First-principles data

beta-N4Si3, phosphorus–titanium defect pair (PSi–TiSi), lowest-energy structure taken separately for each charge | DFT (r2SCAN) (remark: not checked against measurements) | charge-state -2 relaxation volume, Fermi level pinned to the valence band edge: 11.5 Å³ | Ω_rel for q = -2 with E_F at the conduction-band minimum: 6.8 Å³
silicon (100)-(2×1) with a single bromine on each dimer atom, etch step (*Si)2SiBr2 + Cl(g) → (*Si)SiBr2Cl + *Si• (Cl• breaking the Si-Si back bond; once the site has reacted with 1 Br2), A = 1.18 nm² per surface cell | r²SCAN+rVV10 (remark: not checked against measurements; includes the strain of a crowded layer; one ligand starts as a bridge to another atom; without the halogen atom's spin-orbit coupling) | ΔE_ads before reaction (negative if bound): -0.55 eV
isolated Mn atom adsorbed at the B-type ledge of Ru(0001) (triangular microfacet geometry) | r²SCAN+rVV10 (remark: this method missed its lab check on metal adatoms; the program warned about an electronic state; the slab's magnetism may be an artefact) | E_ads at the step foot (vs. free atom, negative = bound): -4.074 eV
Al2Pt (space group Fm-3m), zinc diffusion via vacancies, occupying the Al lattice site, associated with a missing Al atom | optB86b-vdW on r²SCAN geometries (remark: not checked against measurements; activation energies built on it missed their lab check) | 3D migration barrier: 0.90 eV | highest saddle-point energy for solute jumps, relative to the most stable solute–vacancy pair: 0.62 eV
wurtzite GaN, beryllium–vacancy defect pair (BeGa–VGa), net spin moment: 2 μB for charge 0, 3 μB for charge -1 | DD-r²SCAN (remark: the same atoms are lower as another defect; may be a broken-symmetry spin state; the spin is unsure; the carrier's state changes on the way, so the curve is extrapolated; the carrier changes its orbital on the way; from an extrapolated curve; such barriers missed their lab check, and real ones can be far lower) | classical electron capture barrier at charge 0 from the configuration coordinate diagram: 1.84 eV
CH3C(O)O on Ir(100) | r²SCAN+rVV10//rev-vdW-DF2 (remark: the same calculation in rev-vdW-DF2 missed its lab check) | ΔE_form with CH4, H2O and H2 gases as the energy reference: 1.32 eV
NiSi2 (space group Fm-3m), Mo migration by the vacancy mechanism, on Ni's site, paired with a vacancy of Ni | PBEsol on r²SCAN geometries (remark: not checked against measurements) | binding energy of the solute–vacancy pair (positive values mean binding): 0.16 eV
SiH2CH3 at Si-terminated WSi2(112) (tetragonal polymorph) precovered by 4.8 CH3 per nm², lateral cell area: 1.24 nm² | rev-vdW-DF2 (remark: this method missed its lab check on clean surfaces; the surface itself rearranges) | ΔE_form with CH4, SiH4 and H2 gases as the energy reference: 0.05 eV
dissociation of adsorbed Si2H6 into 2 adsorbed SiH3 on Mo(321) at a Br precoverage of 6.3 nm⁻², lateral cell area: 1.11 nm² | harmonic transition-state theory on optB88-vdW//rev-vdW-DF2 (remark: the same calculation in rev-vdW-DF2 missed its lab check on clean surfaces' barriers; the layer rearranges into a higher form than its reference, and a lower one may exist; the barrier may be far too high, as the path may not begin at the reactant's lowest pose; only an estimate, as no saddle converged) | 300 °C reverse rate constant per site at unit coverages, log10(k/s⁻¹): -9.8
W(100) without adsorbates, one impact of a neutral 25 eV He atom, target at 0 K, bombarded at normal incidence, line of incidence 1.16 and 1.63 Å from two W atoms in the top surface plane, depth zero at the highest host atom, negative on the vacuum side | r²SCAN molecular dynamics (remark: one trajectory, not a mean) | instantaneous penetration depth of the projectile at 0.4 fs: -3.32 Å | instantaneous penetration depth of the projectile at 2.3 fs: -2.67 Å | instantaneous penetration depth of the projectile at 4.1 fs: -2.02 Å | instantaneous penetration depth of the projectile at 6 fs: -1.37 Å | instantaneous penetration depth of the projectile at 8 fs: -0.73 Å | instantaneous penetration depth of the projectile at 10.3 fs: -0.11 Å
wurtzite AlN (space group P63mc), calcium–calcium defect pair (CaAl–CaAl), charge +1, spin 3/2, about C1 symmetry, nucleus: Al with 4 N at 1.86 to 1.90 Å, 3.92 Å from the atom with the most spin | r²SCAN on HSE06 geometries (remark: the ground state is unsure; the isotropic part lacks core polarization) | ²⁷Al Fermi contact coupling A_iso: -8.81 MHz | ²⁷Al dipolar hyperfine coupling b (A_∥ = a_iso + 2b): 0.18 MHz
reaction SiH2Cl2* → SiHCl2* + H* on Si-terminated Mo3Si(110) precovered with 3.7 N(CH3)2 per nm², lateral cell area: 1.35 nm² | r²SCAN+rVV10//rev-vdW-DF2 (remark: not checked against measurements; the layer rearranges into a higher form than its reference, and a lower one may exist; the search may have missed a lower arrangement of the layer) | reaction energy relative to isolated adsorbed species, without coadsorbate interactions: 0.23 eV